DFT results

r2SCAN+SOC gives the (100) BaZnO2 surface [Pnma, orthorhombic] (d_slab = 6.0 Å) an E_vac − E_CBM of 1.3 eV.
HSE gives the (100) surface of ZnInNO [Pca21] (5.9 Å film) an E_vac − E_CBM of 3.9 eV.